Crystal; Space group; Case; Theory; Remark; Result
NbSi₂; #180; iridium substitutional on silicon, rich limits from the elemental reference phases or the onset of spontaneous vacancy formation, neglecting secondary compound phases; PBEsol on r2SCAN geometries; not checked against measurements; "Ir impurity formation energy in the Nb-rich limit, referenced to bulk Ir 0.55 eV; Ir impurity formation energy in the Si-rich limit, referenced to bulk Ir 1.53 eV"
hydroxylated α-Al₂O₃(0001) surface with 15.3 nm⁻² of bridging OH; -; "reaction O-Ta(NtBu)(NEt2)2* + H2O → O-Ta(NtBu)(NEt2)(OH)* + HNEt2 (co-reactant's ligand exchange; following O-H* + Ta(NtBu)(NEt2)3 → O-Ta(NtBu)(NEt2)2* + HNEt2; the grafted Ta is bonded to one O and two OH of the surface), A_cell = 1.37 nm²"; transition-state theory on r2SCAN+rVV10; "this method missed its lab check on barriers; a higher saddle may lie on the way; a lower path may exist"; "log10(r/s⁻¹) per free site from the gas at 1 Torr and 100 °C -5.5; log10(r/s⁻¹) per free site from the gas at 1 Torr and 200 °C -4.0; log10(r/s⁻¹) per free site from the gas at 1 Torr and 300 °C -2.9; log10(r/s⁻¹) per free site from the gas at 1 Torr and 400 °C -2.2; log10 of the rate constant (s⁻¹) for reaction from the adsorbed state at 100 °C -4.8; log10 of the rate constant (s⁻¹) for reaction from the adsorbed state at 200 °C -1.1"
amorphous In-Zn oxide (In:Zn = 5:1); -; "In atom (bonded to 6 O; 2.63 Å from the defect) at interstitial H (charge -1; as a hydroxyl; nearest metals In at 2.6 Å, In at 2.6 Å, In at 2.7 Å, Zn at 2.9 Å and In at 2.9 Å)"; HSE06 on r2SCAN geometries; "such values missed their lab check, which had only other elements; a learned potential made the glass; it may ionize in a larger cell; metals trap two of the electrons, and in HSE06 such forms are almost never as stable as charge +1; includes a lasting rearrangement of the glass"; ¹¹⁵In quadrupolar coupling constant C_Q 64 MHz
gaseous Nb(SiMe3)F4; -; name: tetrafluoro(trimethylsilyl)niobium; ωB97M-V without VV10//ωB97X-D3(BJ); -; μ 2.33 D
an O vacancy near the interface of HfO2 on Ge(001); -; 1.2 Å into the amorphous HfO2 from interface 1, the upper (001) face of Ge against HfO2, at a site bonded to 1 Ge + 1 Hf, Fermi level at the VBM of Ge, against O2 molecules; HISS; "one site in one model; not checked against measurements"; formation energy (q = 0) 3.00 eV
CHCCHCHC* → CCHCHC* + CH* on Al-terminated Ni₂Al₃(101̄1); -; -; r2SCAN+rVV10//rev-vdW-DF2; not checked against measurements; reaction energy relative to isolated adsorbed species, without coadsorbate interactions -0.94 eV
non-crystalline Ga-Zn oxide of metal composition Ga:Zn = 5:1; -; "O atom (bonded to 2 Ga and 1 Zn; 3.35 Å from the defect) at an O vacancy (charge +2; the missing O was bonded to 3 Ga; nearest metals Ga at 1.9 Å, Ga at 2.8 Å, Ga at 2.9 Å, Ga at 3.1 Å and Ga at 3.6 Å)"; r2SCAN meta-GGA; "such values missed their lab check; a learned potential made the glass; includes a lasting rearrangement of the glass; the sign means little, as η is near 1"; "¹⁷O quadrupole coupling C_Q (eQV_zz/h) -5.75 MHz; electric field gradient asymmetry parameter 0.95"
initially unpassivated silicon (111), 2×2 adatom model with rest atoms, after adsorbing 3.9 fluorine atoms per nm²; -; 1.53 nm² slab cell; r2SCAN+rVV10; -; broken backbonds per supercell 0